Task: estimate the GGA-PBEsol result for the (1 0 0) facet of tetragonal Zn2SrGe2 (P4/nmm, tetragonal) (thickness t = 8.7 Å).
Answer: surface energy per unit area 0.8 J/m²

Q: What does PET-OMAD-S (machine-learned potential) give for the (1 1 0) facet of cubic CuAgYLa (F-43m, cubic) (thickness t = 12.7 Å)?
A: The surface energy per unit area is 0.8 J/m².

Q: What does GGA-PBEsol give for the (0 0 1) facet of wolframite-type MoFeO4 (thickness t = 9.8 Å)?
A: The surface energy per unit area is 0.9 J/m².

Task: estimate the HSE result for the (1 1 0) facet of monoclinic Ta2TiC2 (C2/c, monoclinic) (thickness t = 8.8 Å) (remark: doubtful: it includes the strain energy of another functional's geometry).
Answer: surface energy per unit area 3.6 J/m²